Simulation summary

Co<sub>3</sub>ZrB<sub>2</sub> (P6/mmm), C incorporated on the B sublattice, 1 in every 12 substituted
functional: r²SCAN
density of states within about 0.4 eV of the Fermi energy: 0.484 states/eV per atom

Cr5MnSi2 (P-4m2), neutral Cr vacancy (site 1 of 2), 32-atom cell
functional: GGA-PBEsol
density of states within about 0.4 eV of the Fermi energy: 0.769 states/eV per atom
spin polarisation in the vicinity of the Fermi level: -0.25 %
cell spin magnetic moment: 0.348 μ_B
max. atomic spin moment m<sub>s</sub>: 0.189 μ_B

AlGa<sub>3</sub>In<sub>4</sub>Se<sub>8</sub> (P-42m), neutral In vacancy, cell size N<sub>atoms</sub> = 32
functional: r²SCAN
remark: doubtful: a reported test of magnetic order or of stability may not show what is said of it
density of states within about 0.4 eV of the Fermi energy: 0.225 states/eV per atom

AlZn<sub>3</sub>Ag<sub>12</sub> (P4/mmm), neutral Al on the Ag site (site 5 of 5), cell size N<sub>atoms</sub> = 32
functional: GGA-PBEsol
density of states within about 0.4 eV of the Fermi energy: 0.275 states/eV per atom

Mo3Se3I (R-3)
functional: LDA
density of states within about 0.4 eV of the Fermi energy: 0.504 states/eV per atom

Cr3Si-type AlNb<sub>3</sub>, Zn incorporated on the Nb sublattice, 1 in every 24 substituted
functional: HISS
density of states within about 0.4 eV of the Fermi energy: 0.691 states/eV per atom

In<sub>2</sub>Pt<sub>9</sub>W (P4/mmm), Pd incorporated on the Pt sublattice (site 3 of 4), 1 in every 18 substituted
functional: GGA-PBEsol
density of states within about 0.4 eV of the Fermi energy: 0.521 states/eV per atom

cubic perovskite FeSrO<sub>3</sub> (Pm-3m)
functional: r²SCAN+rVV10
remark: doubtful
density of states within about 0.4 eV of the Fermi energy: 0.154 states/eV per atom
spin polarisation in the vicinity of the Fermi level: -0.93 %